DFT results

- subsurface Si interstitial at the Al-terminated Al$_{3}$Ta(110) surface, 1.4 Si atoms/nm², lowest-energy site 2.15–5 Å below the surface: BEEF-vdW on rescaled rev-vdW-DF2 geometries (remark: the same calculation in rev-vdW-DF2 missed its lab check on pure metals; metastable, as a structure with a displaced host atom lies over 1 eV lower; reference state: metastable, as a structure with a displaced host atom lies lower) ΔE relative to on-surface Si 2.57 eV